Computed values

| Compound | Space group | Case | Theory | Result |
|---|---|---|---|---|
| tetragonal lithium indium oxide LiInO2 | I41/amd, No. 141 | -2.4% biaxial strain in the (001) plane | PET-OMat-S (machine-learned potential) | energy relative to the unstrained cell 8.121 meV/atom; mean in-plane stress, positive in tension -4.319 GPa |
| alpha-Ge3N4 | - | -1% biaxial strain in the (10-10) plane | PBEsol | energy relative to the unstrained cell 2.619 meV/atom; mean in-plane stress, positive in tension -3.365 GPa |
| vanadium sulfide VS2 | - | two-dimensional (2D) nanosheet, -1.2% biaxial strain in its plane | MACE-MPA-0 (machine-learned potential) | energy relative to the unstrained cell 2.313 meV/atom; mean in-plane stress, positive in tension -1.073 N/m |
| tetragonal Ge5SiN8 | I-4, No. 82 | -1% biaxial strain in the (001) plane | r2SCAN | energy relative to the unstrained cell 1.928 meV/atom; mean in-plane stress, positive in tension -2.854 GPa |
| cubic aluminum gallium antimonide Al3GaSb4 | P-43m, No. 215 | +2% biaxial strain in the (001) plane, other dimensions held | PBE | energy relative to the unstrained cell 7.937 meV/atom; mean in-plane stress, positive in tension 1.996 GPa |
| Mg2ZnO3 | P3m1 | -0.8% biaxial strain in the (0001) plane | rigid-ion Morse (force field) | energy relative to the unstrained cell 0.681 meV/atom; mean in-plane stress, positive in tension -1.191 GPa |
| tetragonal SiGe2N4 | I-42d, No. 122 | -1.5% biaxial strain in the (001) plane, other dimensions held | PET-OMat-S (machine-learned potential) | energy relative to the unstrained cell 7.251 meV/atom; mean in-plane stress, positive in tension -7.225 GPa |
| GeSi8C | Imm2 | +3.38% shear strain between [010] and [100] | PBE | energy relative to the unstrained cell 3.211 meV/atom; shear stress 1.689 GPa |
| orthorhombic SnPbSi2Ge4 | Fmm2, No. 42 | -4.5% biaxial strain in the (001) plane, other dimensions held | PET-MAD-S 1.6 (machine-learned potential) | energy relative to the unstrained cell 49.26 meV/atom; mean in-plane stress, positive in tension -7.497 GPa |
| trigonal magnesium zinc oxide MgZn2O3 | P3m1, No. 156 | +3% biaxial strain in the (0001) plane, other dimensions held | rigid-ion Morse (force field) | energy relative to the unstrained cell 19.86 meV/atom; mean in-plane stress, positive in tension 8.379 GPa |
| wurtzite InN | P63mc | -2.25% biaxial strain in the (10-10) plane | LDA | energy relative to the unstrained cell 11.22 meV/atom; mean in-plane stress, positive in tension -5.245 GPa |
| 4H-GeC | P63mc, No. 186 | +2% biaxial strain in the (0001) plane, other dimensions held | LDA | energy relative to the unstrained cell 14.66 meV/atom; mean in-plane stress, positive in tension 9.827 GPa |
| trigonal Ga2AlSbAs2 | P3m1, No. 156 | -3% uniaxial strain along [11-20] | PBE | energy relative to the unstrained cell 6.260 meV/atom; uniaxial stress, positive in tension -2.736 GPa |
| trigonal SiGe | P3m1, No. 156 | +2% uniaxial strain along [0001] | GFN1-xTB (tight binding) | energy relative to the unstrained cell 3.469 meV/atom; uniaxial stress, positive in tension 2.400 GPa |
| Ba2TiRuO6 | P4/mmm | -2% biaxial strain in the (001) plane | PET-OMat-S (machine-learned potential) | energy relative to the unstrained cell 10.49 meV/atom; mean in-plane stress, positive in tension -6.682 GPa |
| monoclinic indium gallium nitride In3GaN4 | Pm, No. 6 | +1% biaxial strain in the (001) plane | PET-OMAD-S (machine-learned potential) | energy relative to the unstrained cell 2.096 meV/atom; mean in-plane stress, positive in tension 2.314 GPa |
| Cd3SeTe2 | Imm2 | +1.2% shear strain between [010] and [100] | PET-MAD-S 1.6+D3(BJ) (machine-learned potential) | energy relative to the unstrained cell 0.091 meV/atom; shear stress 0.080 GPa |
| demicheleite-(Cl) (BiSCl) | Pnma, No. 62 | -0.5% biaxial strain in the (001) plane | SevenNet-0+D3(BJ) (machine-learned potential) | energy relative to the unstrained cell 0.108 meV/atom; mean in-plane stress, positive in tension -0.134 GPa |
| Fe2Co2Ni | I4mm | +3.6% shear strain between [110] and [001] | MACE-MPA-0 (machine-learned potential) | energy relative to the unstrained cell 6.124 meV/atom; shear stress 4.706 GPa |
| monoclinic Ga4PAsSb2 | Cm, No. 8 | -1.6% biaxial strain in the (001) plane | PBEsol | energy relative to the unstrained cell 4.798 meV/atom; mean in-plane stress, positive in tension -1.977 GPa |
| trigonal GeBi2Sb2Te7 | P-3m1, No. 164 | +2% biaxial strain in the (0001) plane | rev-vdW-DF2 | energy relative to the unstrained cell 5.122 meV/atom; mean in-plane stress, positive in tension 1.257 GPa |
| rhombohedral BiSb3SeTe5 | R3m, No. 160 | -1.5% uniaxial strain along [1-100] | PET-MAD-S 1.6+D3(BJ) (machine-learned potential) | energy relative to the unstrained cell 1.001 meV/atom; uniaxial stress, positive in tension -0.705 GPa |
| hcp Cu | P63/mmc | -1.2% biaxial strain in the (11-20) plane | GFN1-xTB (tight binding) | energy relative to the unstrained cell 0.836 meV/atom; mean in-plane stress, positive in tension -1.056 GPa |
| orthorhombic potassium lanthanum titanium oxide KLaTi2O6 | Pmm2, No. 25 | -1.2% uniaxial strain along [001] | PBE | energy relative to the unstrained cell 0.533 meV/atom; uniaxial stress, positive in tension -0.989 GPa |
| GeBiSbTe4 | - | two-dimensional (2D) nanosheet, +1% biaxial strain in its plane | PBE | energy relative to the unstrained cell 1.346 meV/atom; mean in-plane stress, positive in tension 0.992 N/m |
| gallium sulfide GaS | - | two-dimensional (2D) nanosheet, +1.5% uniaxial strain in its plane, at right angles to a shortest lattice vector, other dimensions held | PET-OMAD-S+D3(BJ) (machine-learned potential) | energy relative to the unstrained cell 1.575 meV/atom; uniaxial stress, positive in tension 1.250 N/m |
| orthorhombic Sn2S3Se | Imm2, No. 44 | -2.4% uniaxial strain along [100] | r2SCAN | energy relative to the unstrained cell 3.829 meV/atom; uniaxial stress, positive in tension -2.087 GPa |
| tetragonal Hf2SnSiO8 | I-4m2, No. 119 | +1.5% biaxial strain in the (100) plane | PBEsol | energy relative to the unstrained cell 5.967 meV/atom; mean in-plane stress, positive in tension 5.083 GPa |
| orthorhombic tantalum niobium phosphide TaNbP2 | Pmm2, No. 25 | +5.4% shear strain between [001] and [010] | SevenNet-0 (machine-learned potential) | energy relative to the unstrained cell 14.38 meV/atom; shear stress 5.295 GPa |
| trigonal InGaPSb | P3m1, No. 156 | +1% biaxial strain in the (0001) plane | PET-MAD-S 1.6 (machine-learned potential) | energy relative to the unstrained cell 1.682 meV/atom; mean in-plane stress, positive in tension 0.944 GPa |
| orthorhombic Ta3CN2 | Amm2, No. 38 | -1.2% biaxial strain in the (001) plane | PET-OMat-S (machine-learned potential) | energy relative to the unstrained cell 6.735 meV/atom; mean in-plane stress, positive in tension -7.627 GPa |
| alpha-SnO | - | +2.4% biaxial strain in the (001) plane | PBE+D3(BJ) | energy relative to the unstrained cell 9.236 meV/atom; mean in-plane stress, positive in tension 3.631 GPa |